[r²SCAN+rVV10] zinc-blende AlSb, iridium at the aluminum position: Bader charge of the Ir atom (defect charge +2) = -0.61 e, Bader charge of the Ir atom (defect charge +1) = -0.63 e, Bader charge of the Ir atom (defect charge 0) = -0.68 e, Bader charge of the Ir atom (defect charge -1) = -0.73 e